Calculated properties

Task: estimate the rVV10 result for C$_{10}$H$_{10}$Cl$_{2}$CdN$_{6}$O$_{2}$ in P$\bar{1}$, no. 2.
Answer: formation energy -0.34 eV/atom

Task: estimate the r²SCAN result for YInAl2O6 in Cm.
Answer: mean electron effective mass 0.35 m_e

Task: estimate the GGA-PBEsol result for PbGe2Si5 in Pmm2 (+2.4% uniaxial strain along [001], other dimensions held).
Answer: energy relative to the unstrained cell 4.651 meV/atom and uniaxial stress, positive in tension 2.830 GPa

Task: estimate the GGA-PBEsol result for MgO$_{8}$Zn$_{7}$ in Cm, no. 8 (ε$_{biax}$ = -1.6% in the (100) plane).
Answer: mean electron effective mass 0.17 m_e

Task: estimate the HSE result for TlVF8 in Amm2 (+1% uniaxial strain along [001]) (remark: doubtful).
Answer: hole mass (harmonic mean over directions) 0.838 m_e

Q: What does GGA-PBEsol give for LaTe$_{2}$Tl in R$\bar{3}$m, no. 166?
A: The calculated smallest direct gap is 1.613 eV.

Q: What does rVV10 give for CrMnSe$_{4}$ in C2/m, no. 12?
A: The volume is 21.0 Å³/atom.

Task: estimate the r2SCAN+D3(BJ) result for xenon tetrafluoride (XeF$_{4}$) in I4/m, no. 87 (under 8 GPa) (remark: without LO-TO splitting).
Answer: highest zone-center phonon frequency 550 cm-1

Q: What does GGA-PBEsol give for AsAu$_{2}$Cd$_{2}$Sb in P3m1, no. 156 (remark: doubtful)?
A: The lattice constant c is 7.804 Å.

Task: estimate the AM05 result for LaAgPb in P63mc.
Answer: volume 26.9 Å³/atom

Q: What does evGW@r2SCAN give for Cd$_{2}$MgS$_{6}$Zn$_{3}$ in P3m1, no. 156 (biaxially strained by +2% in the (11$\bar{2}$0) plane, cell otherwise fixed)?
A: The calculated band gap is 2.89 eV.

Task: estimate the PET-OMat-S (machine-learned potential) result for Hf3Zr3GeSi2 in P-62m.
Answer: formation energy -0.62 eV/atom